At the optB88-vdW//rev-vdW-DF2 level, Rh(MeCp)(chd) adsorbed on Rh(100) (chd: 1,3-cyclohexadiene) (remark: the same calculation in rev-vdW-DF2 missed its lab check on binding energies; an adsorbed state has a lower form, perhaps behind a barrier) shows an adsorption free energy in the harmonic approximation at 200 °C and 10 Pa of -0.45 eV, an adsorption free energy in the harmonic approximation at 300 °C and 10 Pa of -0.18 eV and an adsorption free energy in the harmonic approximation at 400 °C and 10 Pa of 0.09 eV.
According to r²SCAN+rVV10//rev-vdW-DF2, Al(CH3CH(CH2)CH3)F2 adsorbed on Al-terminated D023-ZrAl3(110) (remark: the same calculation in rev-vdW-DF2 missed its lab check on binding energies) has an adsorption free energy in the harmonic approximation at 200 °C and 10 Pa of -1.02 eV, an adsorption free energy in the harmonic approximation at 300 °C and 10 Pa of -0.74 eV and an adsorption free energy in the harmonic approximation at 400 °C and 10 Pa of -0.46 eV.
At the r²SCAN+rVV10//rev-vdW-DF2 level, CH2CNH adsorbed on the NiSi (010) facet terminated by nickel and silicon (b axis shortest, c axis longest) (remark: the same calculation in rev-vdW-DF2 missed its lab check on binding energies) shows an adsorption free energy in the harmonic approximation at 200 °C and 10 Pa of -1.81 eV, an adsorption free energy in the harmonic approximation at 300 °C and 10 Pa of -1.53 eV and an adsorption free energy in the harmonic approximation at 400 °C and 10 Pa of -1.24 eV.
At the r²SCAN+rVV10//rev-vdW-DF2 level, cyclo-C(CH2)CHCHCHCH adsorbed on Ir(100) (remark: the same calculation in rev-vdW-DF2 missed its lab check on binding energies) shows an adsorption free energy in the harmonic approximation at 200 °C and 10 Pa of -3.43 eV, an adsorption free energy in the harmonic approximation at 300 °C and 10 Pa of -3.13 eV and an adsorption free energy in the harmonic approximation at 400 °C and 10 Pa of -2.83 eV.
According to RPBE//rev-vdW-DF2, Al(N(CH3)2)2(hfac) adsorbed on Al/Cu-terminated η2-CuAl(001) (axes b < c < a) (hfac: hexafluoroacetylacetonate) (remark: the same calculation in rev-vdW-DF2 missed its lab check on binding energies) has an adsorption free energy in the harmonic approximation at 200 °C and 10 Pa of 0.56 eV, an adsorption free energy in the harmonic approximation at 300 °C and 10 Pa of 0.92 eV and an adsorption free energy in the harmonic approximation at 400 °C and 10 Pa of 1.27 eV.
At the RPBE//rev-vdW-DF2 level, AlH3(N(CH3)3) adsorbate on the Al/Ru-terminated (110) surface of RuAl (remark: the same calculation in rev-vdW-DF2 missed its lab check on binding energies) shows an adsorption free energy in the harmonic approximation at 200 °C and 10 Pa of -1.45 eV, an adsorption free energy in the harmonic approximation at 300 °C and 10 Pa of -1.19 eV and an adsorption free energy in the harmonic approximation at 400 °C and 10 Pa of -0.93 eV.
At the rev-vdW-DF2 level, Ni(CO)4 adsorbed on Al-terminated NiAl(100) (remark: this method missed its lab check on binding energies; some starts fell apart, so it may be short-lived) shows an adsorption free energy in the harmonic approximation at 200 °C and 10 Pa of -0.70 eV, an adsorption free energy in the harmonic approximation at 300 °C and 10 Pa of -0.40 eV and an adsorption free energy in the harmonic approximation at 400 °C and 10 Pa of -0.10 eV.
According to rev-vdW-DF2, atomic F adsorbate on the Ni2Al3(10-11) surface with Al termination (remark: this method missed its lab check on binding energies) has an adsorption free energy in the harmonic approximation at 200 °C and 10 Pa of -4.98 eV, an adsorption free energy in the harmonic approximation at 300 °C and 10 Pa of -4.77 eV and an adsorption free energy in the harmonic approximation at 400 °C and 10 Pa of -4.56 eV.